Crystal	Case	Theory	Remark	Upper temperature limit of the ALD window (scanned from 50 to 400 °C) [°C]
thermal ALD of Ru on Ru(10-15) from Ru(trimethylenemethane)(CO)3, followed by H2O	doses: 10 Pa for 2 s then 100 Pa for 10 s, with 5 s purges, tmm: trimethylenemethane	a mean-field microkinetic model on rev-vdW-DF2 (worse than guessing on published processes)	this model missed its lab check; every site acts as a step edge in the model; the precursor already loosens a ligand as it lands; the model has no sink for the precursor's carbon, so any that stays limits growth; no sign that the precursor is stable; the precursor may go on decomposing, so the real window may end far lower; the film may be impure	400